{"formula": "HfFe4Ge2", "sg": "P42/mnm", "case": "(100) surface, 10.4 Å film", "xc": "HSE12s", "remark": "doubtful: it includes the strain energy of another functional's geometry", "surface energy [J/m²]": 1.3}
{"formula": "(010) Rb2CaSn2Se4 surface", "sg": "C2/m, no. 12", "case": "8.3 Å thick", "xc": "DFT (r2SCAN)", "surface energy [J/m²]": 0.3}
{"formula": "Fe4Pt3Ni", "sg": "P4/mmm", "case": "(110) surface, 7.5 Å film", "xc": "DFT (LDA)", "remark": "doubtful: it includes the strain energy of another functional's geometry", "surface energy [J/m²]": 3.0}
{"formula": "(110) CaY4Rh5 surface", "sg": "P4/mmm, no. 123", "case": "4.8 Å thick", "xc": "DFT (r2SCAN)", "surface energy [J/m²]": 1.2}
{"formula": "(001) Mo5Al3 surface", "sg": "I4/mcm, no. 140", "case": "4.4 Å thick", "xc": "DFT (r2SCAN)", "surface energy [J/m²]": 2.3}
{"formula": "(11-20) Ag5Cu2 surface", "sg": "R-3m, no. 166", "case": "7.0 Å thick", "xc": "DFT-PBEsol", "surface energy [J/m²]": 1.2}
{"formula": "(010) CsVCl6 surface", "sg": "C2/m, no. 12", "case": "17.2 Å thick", "xc": "r2SCAN+SOC", "remark": "doubtful: it includes the strain energy of another functional's geometry", "surface energy [J/m²]": 0.1}
{"formula": "(11-20) ThCu2P2 surface", "sg": "P-3m1, no. 164", "case": "5.9 Å thick", "xc": "SevenNet-l3i5 (machine-learned potential)", "surface energy [J/m²]": 0.9}
{"formula": "WN2", "sg": "P6422", "case": "(10-11) surface, 7.9 Å film", "xc": "hybrid DFT (HSE06)", "remark": "doubtful: it includes the strain energy of another functional's geometry", "surface energy [J/m²]": 1.6}
{"formula": "SrAu2Ga2Sn", "sg": "P-3m1", "case": "(11-20) surface, 4.5 Å film", "xc": "PET-OMat-S (machine-learned potential)", "surface energy [J/m²]": 0.5}
{"formula": "(11-20) BaGeAs surface", "sg": "P-6m2, no. 187", "case": "13.7 Å thick", "xc": "DFT-PBEsol", "surface energy [J/m²]": 0.4}
{"formula": "ZrTaIr2", "sg": "P4/mmm", "case": "(110) surface, 8.4 Å film", "xc": "optB88-vdW", "remark": "doubtful: it includes the strain energy of another functional's geometry", "surface energy [J/m²]": 2.5}
{"formula": "CsAuClF2", "sg": "C2/m", "case": "(100) surface, 9.4 Å film", "xc": "PET-MAD-S 1.6 (machine-learned potential)", "surface energy [J/m²]": 0.2}
{"formula": "(100) NbWB surface", "sg": "Cmcm, no. 63", "case": "6.5 Å thick", "xc": "DFT-PBEsol", "surface energy [J/m²]": 4.2}
{"formula": "(101) Pt2Ag3 surface", "sg": "I4/mmm, no. 139", "case": "8.3 Å thick", "xc": "hybrid DFT (HSE06)", "remark": "doubtful: it includes the strain energy of another functional's geometry", "surface energy [J/m²]": 1.1}
{"formula": "Cs2HgBr", "sg": "Cmcm", "case": "(001) surface, 7.7 Å film", "xc": "DFT (r2SCAN)", "surface energy [J/m²]": 0.2}
{"formula": "(010) SrWGaO5 surface", "sg": "C2/c, no. 15", "case": "9.1 Å thick", "xc": "hybrid DFT (HSE06)", "remark": "doubtful: it includes the strain energy of another functional's geometry", "surface energy [J/m²]": 0.4}
{"formula": "(110) Ir4Rh surface", "sg": "I4/m, no. 87", "case": "12.8 Å thick", "xc": "r2SCAN+SOC", "remark": "doubtful: it includes the strain energy of another functional's geometry", "surface energy [J/m²]": 3.3}
{"formula": "(100) AuCu2Zn surface", "sg": "I-4m2, no. 119", "case": "7.5 Å thick", "xc": "DFT (r2SCAN)", "surface energy [J/m²]": 1.4}
{"formula": "(010) Fr2Tl3I5 surface", "sg": "C2/m, no. 12", "case": "5.1 Å thick", "xc": "hybrid DFT (HSE06)", "surface energy [J/m²]": 0.1}
{"formula": "Ti4CoCu3", "sg": "I4mm", "case": "(100) surface, 8.6 Å film", "xc": "DFT (r2SCAN)", "surface energy [J/m²]": 1.9}
{"formula": "(100) HfMoGe surface", "sg": "Pnma, no. 62", "case": "13.9 Å thick", "xc": "vdW-DF2", "remark": "doubtful: it includes the strain energy of another functional's geometry", "surface energy [J/m²]": 2.3}
{"formula": "(010) Zr2NiS4 surface", "sg": "Cm, no. 8", "case": "7.3 Å thick", "xc": "r2SCAN+rVV10", "surface energy [J/m²]": 1.1}
{"formula": "Pb5SnTe6", "sg": "C2/m", "case": "(010) surface, 6.8 Å film", "xc": "BEEF-vdW", "remark": "doubtful: it includes the strain energy of another functional's geometry", "surface energy [J/m²]": 0.4}